DD-RSH-CAM run on zinc-blende GeSi (F-43m), interstitial Ta finished: distance from the Ta atom to its nearest neighbour, Si (charge +2) = 2.44 Å, distance from the Ta atom to its nearest neighbour, Si (charge +1) = 2.44 Å, distance from the Ta atom to its nearest neighbour, Si (charge 0) = 2.43 Å, distance from the Ta atom to its nearest neighbour, Si (charge -1) = 2.43 Å